Calculated properties

We ran PBEsol on r2SCAN+rVV10 geometries on a slab model of the orthorhombic Pca21 Hf₀.₅Zr₀.₅O₂ (001) surface (free-standing, 8 cation layers) (polar axis c, Hf and Zr in alternate planes, with 1 × (OH⁻ added on the positive face and H⁺ added on the negative face) per 26 Å² cell) (remark: not checked against measurements; rough, as the bare film leaves this phase) and found that its energy change from the bare film (per pair of charges put on the faces, taking up H2O, negative if favorable) is -0.649 eV. When an In atom (bonded to 5 O at 2.05 to 2.56 Å) in indium gallium oxide (amorphous, 1 In per 1 Ga) (defect-free, quenched sample 5) is calculated with r2SCAN with semicore states (remark: such values missed their lab check, which had only other elements; a learned potential made the glass), the quadrupole coupling C_Q of ¹¹⁵In is -217 MHz. When interstitial oxygen near the HfO₂/Si(001) heterointerface (0.9 Å into the amorphous HfO2 from interface 2, the lower (001) face of Si against HfO2, bonded to 1 Hf + 1 Si at charge 0, bonded to 1 Hf + 1 Si at charge -2) is calculated with DFT-r2SCAN (remark: one site in one model; one charge is only metastable; its rebonding leaves an atom further out short of a bond; the same calculation in HSE06 missed its lab check), the transition level above valence band of Si (-1/-2) is -0.04 eV. When Ga_i in amorphous TaB₂ (relaxed from the largest voids, mean over sites) is calculated with RPBE on r2SCAN geometries (remark: the same calculation in r2SCAN missed its lab check; a learned potential made the glass; an estimate, as the glass settled further at some sites; other atoms move most in some hops; single hops understate the barrier to diffusion), the solution energy at the easiest hop's saddle (against bulk Ga) is 3.73 eV. When substitutional Ni at the Ru site of the Σ5 (210)[001] symmetric tilt grain boundary in CsCl-type RuAl (substituting for Ru 1.5 Å from the boundary plane, one solute atom per 1.19 nm²) is calculated with DFT-r2SCAN (remark: not checked against measurements), the segregation energy from a substitutional site in bulk RuAl (negative if bound) is 0.12 eV. We ran DD-PBE0 on HSE06 geometries on C_O-Cuᵢ in α-quartz silicon(IV) oxide (charge +2, spin 1/2, about C1 symmetry, nucleus: O with 2 Si at 1.60 to 1.61 Å, 2.67 Å from the atom with the most spin) (remark: may be spin-contaminated) and found that its isotropic ¹⁷O hyperfine coupling a is -22.8 MHz, its axial ¹⁷O hyperfine coupling b (A∥ = a + 2b) is -4.57 MHz, its quadrupole coupling eQVzz/h of ¹⁷O is -5.08 MHz and its net spin on the atom (in its Voronoi cell) is 0.032 electrons. We ran harmonic transition-state theory on rev-vdW-DF2 on the reaction HCOOH* → HCO* + OH* on Ru(0001) precovered with 2.5 acac per nm² (1.59 nm² cell, acac: acetylacetonate) (remark: this method missed its lab check on clean surfaces' barriers; an adsorbed state may be short-lived) and found that its log10 of the backward rate constant in s⁻¹ (300 °C, per site at unit coverages) is 4.0. When the surface reaction SiH₄_ad → SiH₃_ad + H_ad on Si-terminated WSi₂(112) (tetragonal phase) in the presence of 6.4 coadsorbed Br per nm² (1.24 nm² cell) is calculated with harmonic transition-state theory on r2SCAN+rVV10//rev-vdW-DF2 (remark: the same calculation in rev-vdW-DF2 missed its lab check on clean surfaces' barriers; the layer has a lower arrangement that the search missed; the surface itself rearranges), the log10 of the reaction probability per collision from the gas (300 °C, if the layer doesn't block it) is -8.8. We ran r2SCAN + T-matrix on As_O in B4 zinc monoxide (charge -1) (remark: not checked against measurements; the defect's scattering is probably a little low; a charged defect's resonance can depend on the cell's size) and found that its lowest resonant phonon-scattering frequency (sharp or broad, from the scattering phase shifts) is 2.1 THz. When a C atom (bonded to O and 2 C, and to N of the surface) of intact adsorbed acetylacetone (enol) on bare, unpassivated (10-10) GaN (coverage 1.01 per nm²) is calculated with PBEsol ΔSCF on r2SCAN+rVV10 geometries (remark: not checked against measurements; at best metastable, as a reacted form is lower), the core-level C 1s binding-energy shift (relative to C bonded to O and 2 C in gaseous Hacac, 1.31, 1.38 and 1.49 Å from its heavy neighbours) is -0.59 eV. We ran r2SCAN molecular dynamics on the N primary knock-on atom (PKA) in boron nitride (hexagonal BN structure, bonded to 3 B, 192-atom cell at 0 K, at r2SCAN+rVV10's lattice, kicked about 3° off [-1010], 3° from pointing at a bonded neighbour, on a line that passes 0.1 Å from the B atom 1.4 Å ahead, one trajectory after a recoil of 88.7 eV) and found that its potential energy over the perfect crystal's (at 2.27 fs) is 38.32 eV, its potential energy over the perfect crystal's (at 3.75 fs) is 24.68 eV, its potential energy over the perfect crystal's (at 5.07 fs) is 19.09 eV, its potential energy over the perfect crystal's (at 7.7 fs) is 28.15 eV, its potential energy over the perfect crystal's (at 11.78 fs) is 33.33 eV and its potential energy over the perfect crystal's (at 17.43 fs) is 37.90 eV. When the Si(SiH₃)(OH)₂-H + CH3COOOH + HF reaction in water oxidizing the Si-H bond (silicon cluster model) (3 further explicit waters, etchant at 1 mol/L, its parts already together, multistep oxidation) is calculated with ωB97M-V/SMD//B3LYP-D4 (remark: this method missed its lab check), the gas-phase electronic part of the Gibbs energy barrier at 25 °C is 53.0 kJ/mol, the continuum solvation part of the Gibbs energy barrier at 25 °C is -12.1 kJ/mol, the zero-point part of the Gibbs energy barrier at 25 °C is 5.1 kJ/mol, the thermal enthalpy part of the Gibbs energy barrier at 25 °C is -2.6 kJ/mol and the entropic (-TΔS) part of the Gibbs energy barrier at 25 °C is 59.2 kJ/mol.